DFT results

rhombohedral Sr₇LaGe₂V₆O₂₄ (No. 166) / DFT (PBEsol) / bulk modulus: 194 GPa
monoclinic BaIn₂BiSb (No. 10), (210)-oriented surface / r²SCAN+rVV10 / surface energy: 0.44 J/m2
monoclinic AgSbO₃ (No. 12) / r²SCANh / net moment: 0.00 μB/atom
LaYTiO5 (Pnma) / DFT (r2SCAN) / energy of formation: -3.70 eV/atom
rhombohedral LiFeAlH₆ (No. 146) / hybrid DFT (HSE06) / computed band gap: 4.10 eV
Zn2In2Se5 (C2) / r²SCAN+rVV10 / volume: 25.8 Å³/atom
cubic NiO (No. 225) / r²SCAN+U / computed band gap: 3.06 eV; vs experiment: band gap 4.0 eV (NaCl type)
tetragonal BeB₂CN₄ (No. 121) / DFT (r2SCAN) / shear modulus: 357 GPa / Young's modulus: 807 GPa
monoclinic NiIn₂Sb₃ (No. 3) / r²SCAN+rVV10 / density: 6.34 g/cm³ / energy above competing phases: 46 meV/atom / cohesive energy: 3.28 eV/atom / states at Fermi level: 0.20 per eV per atom
orthorhombic Pd₃SnO₅ (No. 65), without spin polarization / r²SCAN+rVV10 / density: 7.65 g/cm³ / cohesive energy: 4.44 eV/atom / states at Fermi level: 0.12 per eV per atom
orthorhombic Cu₂ZrO₃ (No. 52) / DFT (r2SCAN) / energy of formation: -1.99 eV/atom
AlRuO4 (I41md) / hybrid DFT (HSE06) / net moment: 0.00 μB/atom